{"formula": "YMgSn2", "sg": "I-42m", "case": "(301) surface", "xc": "r²SCAN", "E_vac − EF [eV]": 3.91}
{"formula": "FeCo₆Al₅ (131) surface", "sg": "Cmmm", "xc": "r²SCAN", "E_vac − EF [eV]": 4.36}
{"formula": "La4N3F", "sg": "Cmmm", "case": "(201) surface", "xc": "r2SCAN+rVV10", "E_vac − EF [eV]": 2.32}
{"formula": "RuBe₃ (001) surface", "sg": "I4/mmm", "xc": "r²SCAN", "E_vac − EF [eV]": 3.96}